amorphous InGaZnO₄, In atom (neighbours O at 2.00, 2.05, 2.09 and 2.21 Å; nearest metal Zn at 2.96 Å; 2.36 Å from the defect) at an O vacancy (charge +2; the missing O was bonded to 3 In and 1 Zn; nearest metals In at 2.2 Å, Zn at 2.3 Å, In at 2.4 Å, In at 2.6 Å and Ga at 3.1 Å); LAK ΔSCF on r2SCAN geometries (remark: not checked against measurements; a learned potential made the glass; without the cell's charged background, about 0.2 eV higher per unit of positive charge); In 3d core-level shift (CLS) from the mean In binding energy in the pristine film 0.65 eV